{"formula": "low-density non-crystalline InGaZnO4 (mass density 4.75 g/cm³)", "case": "O atom (bonded to 1 In, 1 Ga and 2 Zn; 3.12 Å from the defect) at an O vacancy (charge 0; the missing O was bonded to 3 In and 1 Ga; nearest metals In at 1.6 Å, In at 2.2 Å, In at 2.5 Å, Ga at 2.6 Å and Zn at 3.4 Å)", "xc": "DFT (r2SCAN)", "remark": "not checked against measurements; a learned potential made the glass; with the core hole its sign may differ", "ΔE_B(O 1s, initial state) with respect to the pristine-film O average [eV]": 0.19, "initial-state O 1s core-level binding energy shift relative to the same atom in the defect-free structure [eV]": -0.02}
{"formula": "SrTiO3 perovskite with 1 Ca on Ti sites and 1 oxygen vacancy per 4 f.u.", "case": "lowest-energy configuration in the search, zero-stress geometry, symmetry Cm", "xc": "r2SCAN+rVV10", "remark": "not checked against measurements; the perovskite cell is partly reconstructed", "VBM O fraction": 0.95, "normalised weight w_Ti at the conduction band edge": 0.95}
{"formula": "bare monoclinic HfO2(-111)", "case": "ordered monolayer of the amine C8H19N (R-NH2 → RNH2*, R = octyl), 2.29 molecules per nm², 1 per cell", "xc": "rev-vdW-DF2", "remark": "this kind of calculation missed its lab check; such tilts were far too large", "off-normal tilt of the molecular chains [°]": 70}
{"formula": "gaseous InHMeCl", "case": "name: chlorohydrido(methyl)indium", "xc": "ωB97X-D3(BJ)", "In partial atomic charge (Hirshfeld) [e]": 0.59, "Hirshfeld charge on the terminal H atom bonded to the central In [e]": -0.12, "Hirshfeld charge of the methyl ligand [e]": -0.14, "Cl partial atomic charge (Hirshfeld) [e]": -0.32}
{"formula": "bare Cu(111) slab", "case": "reaction HfCp(NMe2)3 → C11H22HfN3* + H* (by C-H scission; HfCp(NMe2)3 = (cyclopentadienyl)tris(dimethylamido)hafnium) at a full inhibitor layer of CF3COOH (bound by CF3COOH → C2O2F3* + ½ H2; 6.1 per nm²), 1.48 nm² supercell, gas pressure 10 Pa", "xc": "transition-state theory on optB88-vdW//r2SCAN+rVV10", "remark": "not checked against measurements; a higher saddle may lie on the way; a surface atom is drawn up, over an unknown barrier; an unconfirmed saddle; the inhibitors move aside, over an unknown barrier; with estimated vibrations", "log10 of the backward rate constant (s⁻¹) at 250 °C": 7.7, "log10 of the reaction probability at 250 °C": -17.8}
{"formula": "gas-phase reaction AlH2(N(CH3)2) → AlH2 + N(CH3)2", "xc": "r2SCAN-D4//PBE0-D3(BJ)", "remark": "not checked against measurements", "Δ_rH(298 K) [kJ/mol]": 371.0}
{"formula": "amorphous In-Ga-Zn-O (In:Ga:Zn = 3:1:2)", "case": "Zn atom (bonded to 4 O; 2.90 Å from the defect) at an O vacancy holding one H (charge +1; as H on metal; the missing O was bonded to 2 In, 1 Ga and 1 Zn; nearest metals In at 2.0 Å, In at 2.2 Å, Ga at 2.3 Å, Zn at 2.9 Å and Ga at 3.3 Å)", "xc": "DFT (r2SCAN)", "remark": "not checked against measurements; a learned potential made the glass; without the cell's charged background, about 0.2 eV higher per unit of positive charge; with the core hole its sign may differ", "ΔE_B(Zn 1s, initial state) with respect to the pristine-film Zn average [eV]": 0.20, "initial-state Zn 1s core-level binding energy shift relative to the same atom in the defect-free structure [eV]": -0.22}
{"formula": "aqueous reaction of HF with the hydrogen-terminated Si10 cage that cleaves the SiHF-Si bond at an edge site representing the (100) surface", "case": "with 3 extra explicit water molecules and 1 M etchant, via an associative route", "xc": "B3LYP-D4/C-PCM", "remark": "this method missed its lab check; B3LYP-D4 and ωB97M-V disagree, so the saddle may be misplaced", "Gibbs free energy increase at 25 °C between the two points that define the ωB97M-V barrier [kJ/mol]": 102.2}
{"formula": "amorphous Ta2O5 with 4.7 OH per nm²", "case": "reaction C6H6N* + H2O → aniline + OH* at a full inhibitor layer of aniline (bound by aniline + OH* → C6H6N* + H2O; 3.9 per nm²), 1.27 nm² cell, gas at 10 Pa", "xc": "transition-state theory on ωB97M-V//r2SCAN+rVV10", "remark": "r2SCAN+rVV10 missed its lab check on layers' densities and losses; one patch of a glass that a learned potential made; the slab has a lower form", "Arrhenius activation energy E_a with the adsorbed state as initial state, T = 250 °C [eV]": 0.52, "log10 of the first-order rate constant for reaction of the adsorbed species, in s⁻¹, at 250 °C": 7.3, "log10 of the backward rate constant (s⁻¹) at 250 °C": 2.8, "E_A (Arrhenius) for volatile product desorption at 250 °C [eV]": 1.44, "log10[k_des(product) (s⁻¹)] at 250 °C": 4.3, "log10 of the reaction probability at 250 °C": -1.6}
{"formula": "gaseous HtBu-amd⁺", "case": "doublet, cation of: N,N'-di-tert-butylacetamidine", "xc": "ωB97X-D3(BJ)", "zero-point vibrational energy (ZPVE) [eV]": 8.504}
{"formula": "bare Mo(110) slab", "case": "Mo(CO)6 adsorbed on a full inhibitor layer of bis(dimethylamino)dimethylsilane (bound by SiMe2(NMe2)2 → SiC6H17N2* + ½ H2; 2.0 per nm²), less one molecule per cell,, 1.54 nm² supercell, gas pressure 10 Pa", "xc": "transition-state theory on optB88-vdW//r2SCAN+rVV10", "remark": "not checked against measurements; with estimated vibrations", "log₁₀ of the equilibrium fractional surface coverage of the undissociated molecule at 250 °C, reactions excluded": -8.2}
{"formula": "O2 adsorbed on Rh(211) precovered with 16.9 O per nm²", "case": "1.07 nm² cell", "xc": "rev-vdW-DF2", "remark": "this method missed its lab check on clean surfaces; the surface itself rearranges; the layer rearranges into a higher form than its reference, and a lower one may exist; the layer has a lower arrangement that the search missed; may include a further rebuilding of the surface; the layer is metastable", "adsorption energy, with more negative values meaning stronger binding [eV]": -1.65}
{"formula": "gas-phase protolysis Al(CH3CH(CH3)O)(CH3)2 + HCl → Al(CH3CH(CH3)O)(CH3)Cl + CH4", "xc": "PBE0-D3(BJ)//ωB97X-D3(BJ)", "Δ_rH(298 K) [kJ/mol]": -167.0}
{"formula": "a free-standing (100) film of 6 cation layers cut from antipolar orthorhombic (Pbca) ZrO2", "case": "indexed on a 10.1 × 5.3 × 5.1 Å cell, with 2 H2O taken up on each face per 27 Å² cell", "xc": "HSE06 on r2SCAN+rVV10 geometries", "remark": "not checked against measurements; sensitive to the arrangement of H", "absolute electrostatic potential energy difference between the vacuum regions on either side of the slab [eV]": 0.00, "ionisation potential shift relative to the clean slab (measured from the bulk valence band maximum, averaged over the two faces) [eV]": -0.41}
{"formula": "Si dangling bond back-bonded to three O atoms near the Si(001)/SiO2 interface, model 3", "case": "depth in a-SiO2 = 3.6 Å, relative to interface 2", "xc": "HISS", "remark": "one site in one model; the same calculation in HSE06 missed its lab check", "defect effective U parameter centered on charge state 0 [eV]": 1.99}
{"formula": "gaseous Si(OH)2(OEt)2", "case": "name: diethoxydihydroxysilane", "xc": "r2SCAN-D4//ωB97X-D3(BJ)", "remark": "not checked against measurements", "vertical IP [eV]": 9.51, "adiabatic ionisation potential (AIP) [eV]": 9.04}
{"formula": "an isolated pair of neutral Li and N atoms", "case": "lowest electronic state found", "xc": "scalar-relativistic r2SCAN", "highest occupied molecular orbital energy at a separation of 0.05 Å [eV]": -13.88, "highest occupied molecular orbital energy at a separation of 0.07 Å [eV]": -13.58, "highest occupied molecular orbital energy at a separation of 0.1 Å [eV]": -13.00, "highest occupied molecular orbital energy at a separation of 0.125 Å [eV]": -12.56, "highest occupied molecular orbital energy at a separation of 0.15 Å [eV]": -12.22, "highest occupied molecular orbital energy at a separation of 0.2 Å [eV]": -11.81}
{"formula": "neutral Rb atom interacting with a neutral Mo atom in vacuum", "case": "lowest electronic state found, relative to the separated-atom limit", "xc": "scalar-relativistic PBE0", "remark": "not checked against measurements", "interaction energy ΔE_int at 2.4 Å [eV]": 1.046, "interaction energy ΔE_int at 2.6 Å [eV]": 0.371, "interaction energy ΔE_int at 2.8 Å [eV]": -0.064, "interaction energy ΔE_int at 3 Å [eV]": -0.333}
{"formula": "[NiF4(H2O)2]²⁻ anion in water", "case": "distorted octahedral, triplet", "xc": "B3LYP-D4/C-PCM with no outer waters", "remark": "a species may have a lower form", "maximum harmonic frequency ω_max [1/cm]": 3808}
{"formula": "gaseous PH2(tBu)", "case": "name: (tert-butyl)phosphine", "xc": "B2GP-PLYP-D3(BJ)//ωB97X-D3(BJ)", "remark": "not checked against measurements", "adiabatic ionisation potential (AIP) [eV]": 8.46}
{"formula": "gaseous IrMe(CO)3⁻", "case": "doublet, anion of: tricarbonyl(methyl)iridium", "xc": "ωB97X-D3(BJ)", "min. Ir-C distance (centre to ligand) [Å]": 1.877, "longest Ir(center)–C(ligand) distance [Å]": 2.166, "smallest angle subtended at iridium by two bonded carbon atoms [°]": 85, "maximum C-Ir-C angle [°]": 180}
{"formula": "two H trapped at one O vacancy in amorphous In–Ga–Zn–O with an In:Ga:Zn cation ratio of 2:1:1", "xc": "HISS", "remark": "a learned potential made the glass; not checked against measurements", "σ of ε(+2/0) over sites [eV]": 0.20, "standard deviation over sites of the transition level ε(+2/0), including any exothermic hop at each charge [eV]": 0.24}
{"formula": "an isolated pair of neutral Ni and Ba atoms", "case": "lowest electronic state found, spin-unrestricted", "xc": "scalar-relativistic r2SCAN", "remark": "spin-contaminated, so the true ground state's may differ", "difference between the numbers of majority- and minority-spin electrons at 0.6 Å": 0.00}
{"formula": "the aqueous cleavage of the Si-O bond of Si(NHSiH3)2(OH)-OSiH3 (a cluster model of silicon oxynitride) by water (helped by H3PO4)", "case": "3 further explicit waters, etchant at 1 mol/L, associative path", "xc": "ωB97M-V/C-PCM//B3LYP-D4", "remark": "this method missed its lab check", "largest free energy barrier at 25 °C measured from the reactants or any preceding minimum [kJ/mol]": 71.3, "log₁₀(k_TST/s⁻¹) per bond (25 °C, [etchant] = 1 M)": 0.3}
{"formula": "the aqueous cleavage of the Si-O bond of Si(NHSiH3)2(OH)-OSiH3 (a cluster model of silicon oxynitride) by water", "case": "3 further explicit waters, in pure water, associative path", "xc": "LC-ωPBE-D3(BJ)/SMD//B3LYP-D4", "remark": "this method missed its lab check; in ωB97M-V/SMD it lies below a neighboring minimum, so is no barrier from that side", "G_rel of the 1st TS (Si–O formation with 2-fold H transfer, 25 °C, separated reactants as reference) [kJ/mol]": 80.9, "relative Gibbs energy of TS2 (Si-O cleavage and H transfer, 25 °C, separated reactants = 0) [kJ/mol]": 81.8}
{"formula": "W(110) (clean surface)", "case": "F atom (bonded to C, and to W of the surface) of intact adsorbed hexafluoroacetylacetone (enol), θ = 0.88 nm⁻²", "xc": "PBEsol ΔSCF on r2SCAN+rVV10 geometries", "remark": "its lab check passed, but had no case like this", "Fermi-referenced F 1s XPS binding energy calibrated to a single measured peak [eV]": 687.26}
{"formula": "Si(110), with one H on each top Si atom", "case": "reaction Si-H* + SiH3Me → Si-SiH2Me* + H2 (SiH3Me = methylsilane), 1.25 nm² cell, gas at 10 Pa", "xc": "transition-state theory on HSE06-D3(BJ)//r2SCAN+rVV10", "remark": "not checked against measurements", "log10[k_des(product) (s⁻¹)] at 250 °C": 11.4}
{"formula": "alpha-Al2O3", "sg": "R-3c", "case": "Hf on Al's site, charge +1, no free-carrier scattering, 1e20 defects/cm³, averaged over directions", "xc": "HSE06 (partly with r2SCAN force constants) + T-matrix and Boltzmann transport", "remark": "the same calculation in r2SCAN missed its lab check on dopants that give free carriers; the defect's scattering is probably a little low; may not be converged in the phonon mesh", "decrease in the lattice contribution to the thermal conductivity at 300 K [%]": 32, "Δ(1/κ) at 300 K [m K/kW]": 13}
{"formula": "H at the coincidence interface between Ir(111) and bcc Ta(110)", "case": "1 solute per 0.77 nm², 6:5 surface unit cell match, twist angle 19.5°, Ta strain 0.8% and -1.3%", "xc": "DFT (r2SCAN)", "remark": "not checked against measurements; an idealized interface, with no sites tried inside the Ta; the conductor would break within itself first", "free-surface segregation energy from an interstitial site in bulk Ir (negative if bound) (solute on the Ta fracture surface) [eV]": -2.17}
{"formula": "B4 ZnO", "case": "N-on-O substitution, charge +1, spin 1, about C1 symmetry, nucleus: O with 4 Zn at 1.95 to 1.99 Å, 3.17 Å from the atom with the most spin", "xc": "r2SCAN on HSE06 geometries", "remark": "this charge is never the stable one; in a test radical the isotropic part was over 25% off the all-electron value", "isotropic part of the ¹⁷O hyperfine tensor [MHz]": -3.09, "anisotropic part b of the ¹⁷O hyperfine interaction (A∥ = a_iso + 2b) [MHz]": -3.94}
{"formula": "3-layer stack of BN in Ab Bc Cb stacking", "case": "bottom-up stacking notation, uppercase anions", "xc": "rev-vdW-DF2", "remark": "not checked against measurements", "interlayer spacing between layers 1 and 2 from the bottom (nearest atomic planes) [Å]": 3.274, "interlayer spacing between layers 2 and 3 from the bottom (nearest atomic planes) [Å]": 3.289}
{"formula": "the aqueous cleavage of the Si-Br bond of Si(SiH3)3-Br (a cluster model of silicon after a halogen's etch) by H3PO4", "case": "3 further explicit waters, etchant at 1 mol/L, associative path", "xc": "PBE0-D3(BJ)/SMD//B3LYP-D4", "remark": "this method missed its lab check; the change with temperature is unreliable; rough, as its top isn't a saddle", "log₁₀(k_TST/s⁻¹) per bond (80 °C, [etchant] = 1 M)": 3.3, "log₁₀(k_TST/s⁻¹) per bond (160 °C, [etchant] = 1 M)": 3.3}